Simulation summary

bare (10-10) face of beta-Si3N4, surface N atom (bonded to 3 Si; 2.0 Å below the adsorbate-free surface's top heavy atom; N-Si 1.73 to 1.75 Å) beside intact adsorbed SiMe3(NMe2), adsorbed at a surface density of 0.76 × 10¹⁴ per cm² by r2SCAN on r2SCAN+rVV10 geometries (remark: a bond of the surface opens) → Bader charge of N (ground state) -2.32 e, Bader charge of N (with the core hole, counting its charge) -1.74 e
zincblende gallium(III) phosphide (#216), nitrogen-hydrogen pair (N_P–H_i), charge -1, atom: N with 4 Ga at 1.99 to 2.09 Å, part of the defect by r2SCAN meta-GGA → Bader charge of N (ground state) -1.36 e
wurtzite aluminum nitride (#186), yttrium-vacancy pair (YAl–VAl), in the q = -3 charge state by r2SCAN meta-GGA → Bader charge of N (one atom 4.1 Å from the defect's centre) -2.40 e
Ru(0001), with a full layer of H in fcc hollows, N atom (bonded to 3 C and Al) of intact adsorbed AlH3(NMe3), coverage 0.99 per nm² by r2SCAN on r2SCAN+rVV10 geometries → Bader charge of N (ground state) -1.24 e